First-principles data

## AuSb₂F₁₂ in #2
r²SCAN+rVV10 results
rate of change of the band gap with pressure: 4.6 meV/GPa
calculated change in band gap per unit volumetric strain: -0.09 eV
calculated direct band gap deformation potential ∂Eg,dir/∂ln V: -0.02 eV
logarithmic derivative of the magnetic moment with respect to volume: -0.02
bulk modulus of elasticity: 19.4 GPa

## antimony trichloride in #62
r²SCAN+rVV10 results
rate of change of the band gap with pressure: -134 meV/GPa
calculated change in band gap per unit volumetric strain: 1.46 eV
calculated direct band gap deformation potential ∂Eg,dir/∂ln V: 1.36 eV
bulk modulus of elasticity: 10.9 GPa

## Ba₅Y₈Ni₄O₂₁ in #87
r²SCAN+U results
rate of change of the band gap with pressure: -17.4 meV/GPa
calculated change in band gap per unit volumetric strain: 2.32 eV
calculated direct band gap deformation potential ∂Eg,dir/∂ln V: 2.21 eV
logarithmic derivative of the magnetic moment with respect to volume: 0.01
bulk modulus of elasticity: 133 GPa

## AgC₃O₅N₅ in #14
r2SCAN results
rate of change of the band gap with pressure: -70.8 meV/GPa
calculated change in band gap per unit volumetric strain: 0.59 eV
calculated direct band gap deformation potential ∂Eg,dir/∂ln V: 0.57 eV
bulk modulus of elasticity: 8.3 GPa

## Ba₂YGaTe₅ in #36
r²SCAN+rVV10 results
rate of change of the band gap with pressure: -57.3 meV/GPa
calculated change in band gap per unit volumetric strain: 1.82 eV
calculated direct band gap deformation potential ∂Eg,dir/∂ln V: 1.82 eV
bulk modulus of elasticity: 31.8 GPa

## CoCrS₃ in #11
r2SCAN results
rate of change of the band gap with pressure: -52.5 meV/GPa
calculated change in band gap per unit volumetric strain: 3.82 eV
calculated direct band gap deformation potential ∂Eg,dir/∂ln V: 2.06 eV
logarithmic derivative of the magnetic moment with respect to volume: 0.35
bulk modulus of elasticity: 72.7 GPa

## SrYF₅ in #15
r2SCAN results
rate of change of the band gap with pressure: 36.8 meV/GPa
calculated change in band gap per unit volumetric strain: -3.00 eV
calculated direct band gap deformation potential ∂Eg,dir/∂ln V: -3.00 eV
bulk modulus of elasticity: 81.6 GPa

## Rb2Zr3OF12 in R-3m
r2SCAN results
rate of change of the band gap with pressure: 46.7 meV/GPa
calculated change in band gap per unit volumetric strain: -2.67 eV
calculated direct band gap deformation potential ∂Eg,dir/∂ln V: -2.68 eV
bulk modulus of elasticity: 57.2 GPa

## SbB₂O₄F in #145
r2SCAN results
rate of change of the band gap with pressure: 12.8 meV/GPa
calculated change in band gap per unit volumetric strain: -0.98 eV
calculated direct band gap deformation potential ∂Eg,dir/∂ln V: -0.98 eV
bulk modulus of elasticity: 76.5 GPa

## NaAlF4 in Cmcm
r2SCAN results
rate of change of the band gap with pressure: 63.5 meV/GPa
calculated change in band gap per unit volumetric strain: -4.48 eV
calculated direct band gap deformation potential ∂Eg,dir/∂ln V: -4.48 eV
bulk modulus of elasticity: 70.7 GPa

## HfZr₂Ni₄Bi₄ in #121
r2SCAN results
rate of change of the band gap with pressure: 16.4 meV/GPa
calculated change in band gap per unit volumetric strain: -1.73 eV
bulk modulus of elasticity: 105 GPa

## CrP₄O₁₂ in #15
r²SCAN+U results
rate of change of the band gap with pressure: -47.0 meV/GPa
calculated change in band gap per unit volumetric strain: 0.83 eV
calculated direct band gap deformation potential ∂Eg,dir/∂ln V: 0.80 eV
logarithmic derivative of the magnetic moment with respect to volume: 0.75
bulk modulus of elasticity: 17.7 GPa

## VSb in Pnma
r2SCAN results
rate of change of the band gap with pressure: -5.7 meV/GPa
calculated change in band gap per unit volumetric strain: 0.45 eV
calculated direct band gap deformation potential ∂Eg,dir/∂ln V: 0.20 eV
logarithmic derivative of the magnetic moment with respect to volume: 0.72
bulk modulus of elasticity: 78.5 GPa

## Nd(HCO2)3 in R3m
r2SCAN results
remark: 4f levels left out
rate of change of the band gap with pressure: -14.3 meV/GPa
calculated change in band gap per unit volumetric strain: 1.19 eV
calculated direct band gap deformation potential ∂Eg,dir/∂ln V: 1.11 eV
bulk modulus of elasticity: 83.4 GPa

## Rb₄H₄Te₂O₁₀·10H₂O in #2
r2SCAN results
rate of change of the band gap with pressure: 105 meV/GPa
calculated change in band gap per unit volumetric strain: -2.98 eV
calculated direct band gap deformation potential ∂Eg,dir/∂ln V: -3.14 eV
bulk modulus of elasticity: 28.2 GPa

## Cr2TiO8 in C2/c
r²SCAN+rVV10 results
rate of change of the band gap with pressure: -11.9 meV/GPa
calculated change in band gap per unit volumetric strain: 0.14 eV
calculated direct band gap deformation potential ∂Eg,dir/∂ln V: 0.26 eV
bulk modulus of elasticity: 12.1 GPa

## Ni2CoSbO6 in P1
r²SCAN+U results
rate of change of the band gap with pressure: -5.9 meV/GPa
calculated change in band gap per unit volumetric strain: 1.14 eV
calculated direct band gap deformation potential ∂Eg,dir/∂ln V: 1.36 eV
logarithmic derivative of the magnetic moment with respect to volume: 0.09
bulk modulus of elasticity: 194 GPa

## RbErP₂O₇ in #14
r2SCAN results
remark: 4f levels left out
rate of change of the band gap with pressure: 101 meV/GPa
calculated change in band gap per unit volumetric strain: -3.57 eV
calculated direct band gap deformation potential ∂Eg,dir/∂ln V: -5.17 eV
bulk modulus of elasticity: 35.3 GPa

## MgNb₂S₄ in #58
r2SCAN results
rate of change of the band gap with pressure: 7.1 meV/GPa
calculated change in band gap per unit volumetric strain: -0.65 eV
calculated direct band gap deformation potential ∂Eg,dir/∂ln V: -0.83 eV
bulk modulus of elasticity: 92.2 GPa

## LaScSe3 in Pnma
r²SCAN+rVV10 results
rate of change of the band gap with pressure: -2.9 meV/GPa
calculated change in band gap per unit volumetric strain: 0.21 eV
calculated direct band gap deformation potential ∂Eg,dir/∂ln V: 0.21 eV
bulk modulus of elasticity: 70.0 GPa

## CaIrTeO₆ in #163
r2SCAN results
rate of change of the band gap with pressure: -5.5 meV/GPa
calculated change in band gap per unit volumetric strain: 0.54 eV
calculated direct band gap deformation potential ∂Eg,dir/∂ln V: 0.62 eV
logarithmic derivative of the magnetic moment with respect to volume: 0.13
bulk modulus of elasticity: 99.1 GPa

## SiOF₂ in #57
r²SCAN+rVV10 results
rate of change of the band gap with pressure: 86.7 meV/GPa
calculated change in band gap per unit volumetric strain: -1.22 eV
calculated direct band gap deformation potential ∂Eg,dir/∂ln V: -1.22 eV
bulk modulus of elasticity: 14.1 GPa

## mercury(II) tellurite in #2
r2SCAN results
rate of change of the band gap with pressure: -55.0 meV/GPa
calculated change in band gap per unit volumetric strain: 1.70 eV
calculated direct band gap deformation potential ∂Eg,dir/∂ln V: 0.40 eV
bulk modulus of elasticity: 30.9 GPa

## Na₂WO₂F₄ in #60
r2SCAN results
rate of change of the band gap with pressure: 11.7 meV/GPa
calculated change in band gap per unit volumetric strain: -0.48 eV
calculated direct band gap deformation potential ∂Eg,dir/∂ln V: -0.65 eV
bulk modulus of elasticity: 40.7 GPa